{"compound": "PtCaAs", "space_group": "P6̄m2", "method": "PBEsol+SOC", "density of states within about 0.2 eV of the Fermi level [states/eV per atom]": 0.432}
{"compound": "GaZnMgAgS₄", "space_group": "I4̄", "method": "vdW-DF3-opt2", "energy of formation [eV/atom]": -0.9}
{"compound": "Ba2SrGa3", "space_group": "P-1", "method": "DFT (PBEsol)", "bulk modulus [GPa]": 21}
{"compound": "CuScSe₂", "space_group": "C2/m", "method": "MS1", "computed smallest direct gap [eV]": 1.079}
{"compound": "YVO4", "space_group": "P4/nbm", "method": "HSE12", "computed smallest direct gap [eV]": 4.262, "measured": "YVO4 (I41/amd): optical gap = 4.0 eV (approximate absorption edge)"}
{"compound": "Pt₂Sc₂MgLi", "space_group": "P1̄", "method": "PET-MAD-S 1.6 (machine-learned potential)", "volume [Å³/atom]": 18}
{"compound": "In6AlP5As2", "space_group": "R3m", "method": "DFT (PBEsol)", "elastic constant C13 [GPa]": 37.10, "elastic constant C33 [GPa]": 123.4, "elastic constant C44 [GPa]": 28.03, "Poisson's ratio (Hill average)": 0.290, "Vickers hardness (empirical estimate) [GPa]": 4.849, "longitudinal speed of sound in a polycrystal [km/s]": 4.770}
{"compound": "InLuK₂O₄", "space_group": "P2/m", "method": "HSE06+BSE", "refractive index at 589 nm with excitons": 1.977}
{"compound": "NiAs-type AlAs", "method": "DFT-LDA", "density of states within about 0.2 eV of the Fermi level [states/eV per atom]": 0.209, "mean Fermi velocity [10⁵ m/s]": 6.649}
{"compound": "Ag5Sn", "space_group": "C2", "system": "-1% biaxial strain in the (100) plane", "method": "DFT (r2SCAN)", "lattice constant a [Å]": 8.963, "lattice constant b [Å]": 5.053, "lattice constant c [Å]": 5.625, "density [g/cm³]": 10.06, "mean distance to the nearest neighbour [Å]": 2.918, "shortest distance from Sn to its first shell of neighbours [Å]": 2.928}
{"compound": "Sn₄AsSbBr₂", "space_group": "P2/m", "method": "DFT (r2SCAN)", "mean distance from the Sn site to its 6 nearest neighbours [Å]": 3.129}
{"compound": "ZnMgO₂", "space_group": "I4₁/amd", "system": "keeping the MgNiO₂ lattice", "method": "MACE-MPA-0 (machine-learned potential)", "remark": "without LO-TO splitting", "top optical phonon [cm-1]": 498}
{"compound": "FeVP", "space_group": "P6₃/mmc", "method": "DFT (PBEsol)", "energy of formation [eV/atom]": -0.6}
{"compound": "TlLaNa₂I₆", "space_group": "R3", "method": "DFT (r2SCAN)", "energy of formation [eV/atom]": -1.6}
{"compound": "SnPt₂TiSr", "space_group": "I4̄m2", "method": "DFT (PBEsol)", "remark": "without LO-TO splitting", "top optical phonon [cm-1]": 226}
{"compound": "Sn₄NiPd", "space_group": "P4/mmm", "system": "pressure: 2 GPa", "method": "HSEsol", "remark": "without LO-TO splitting", "top optical phonon [cm-1]": 189}
{"compound": "TaPt", "space_group": "Cmcm", "system": "+3% biaxial strain in the (010) plane, other dimensions held", "method": "PET-OMAD-S (machine-learned potential)", "remark": "without LO-TO splitting", "top optical phonon [cm-1]": 158}
{"compound": "MoTiV₂S₈", "space_group": "Pmm2", "method": "PBEsol+SOC", "net moment [μB/atom]": 0.1}
{"compound": "SnCu₂SiO₆", "space_group": "Pmm2", "system": "keeping the Cu₂SnGeO₆ lattice", "method": "r2SCAN+D3(BJ)", "mean distance to the nearest neighbour [Å]": 1.832, "mean distance from the Si site to its 4 nearest neighbours [Å]": 1.664}
{"compound": "LuIrSi3", "space_group": "I4mm", "method": "optB86b-vdW+U", "volume [Å³/atom]": 17}
{"compound": "BiAsO₄", "space_group": "I4₁/a", "method": "hybrid DFT (HSE06)", "remark": "without LO-TO splitting", "top optical phonon [cm-1]": 829}
{"compound": "SnPt₄Zr", "space_group": "F4̄3m", "system": "keeping the ZrNi₄Sn lattice", "method": "DFT (PBEsol)", "remark": "without LO-TO splitting", "top optical phonon [cm-1]": 449}
{"compound": "AlIrTi", "space_group": "P6̄2m", "method": "hybrid DFT (HSE06)", "volume [Å³/atom]": 15}
{"compound": "Al₄PAsSb₂", "space_group": "Pmm2", "method": "PET-OMat-S (machine-learned potential)", "elastic Debye temperature [K]": 336.9}
{"compound": "Mg3CdHg2Se6", "space_group": "C2/m", "system": "on the lattice of Mg3CdHg2S6", "method": "HLE17", "computed smallest direct gap [eV]": 2.069}
{"compound": "GaAl3P2Sb2", "space_group": "R3m", "method": "DFT (r2SCAN)", "remark": "doubtful: the gap is so narrow that the bands may be crossed or inverted", "computed smallest direct gap [eV]": 0.135}
{"compound": "GaMn₂LiO₄", "space_group": "I4̄2m", "method": "PBEsol+SOC", "remark": "not the ground state", "computed band gap [eV]": 0.0}
{"compound": "Sn₂SSe", "space_group": "Cm", "method": "DFT (r2SCAN)", "remark": "doubtful: the cell's symmetry or starting geometry may have kept it from a lower structure", "computed band gap [eV]": 0.0}
{"compound": "PdV₄", "space_group": "Fmmm", "method": "vdW-DF3-opt2", "energy of formation [eV/atom]": -0.1}
{"compound": "WSr₂O₅", "space_group": "C2/c", "system": "(001) biaxial strain, ε = +2.4%", "method": "hybrid DFT (HSE06)", "highest zone-centre vibration of the computed cell [cm⁻¹]": 949.7, "energy relative to the unstrained cell [meV/atom]": 6.636, "mean in-plane stress, positive in tension [GPa]": 3.248}
{"compound": "AuSi", "space_group": "Pnma", "method": "hybrid DFT (HSE06)", "lowest optical phonon at the zone centre (negative if imaginary) [cm⁻¹]": 39.48}
{"compound": "GaHf₂", "space_group": "I4/mcm", "method": "DFT (r2SCAN)", "resistivity from phonons at 300 K (in the basal plane) [μΩ cm]": 55.96, "resistivity from phonons at 300 K (along c) [μΩ cm]": 21.36, "electron-phonon coupling constant λ": 0.541, "electrons' mean free path at 300 K [nm]": 3.504}